{"formula": "CuPtBa2", "sg": "R3m", "case": "(11-20)-oriented surface, d_slab = 8.9 Å", "xc": "r2SCAN+SOC", "remark": "doubtful: it includes the strain energy of another functional's geometry", "E_surf [J m⁻²]": 0.57}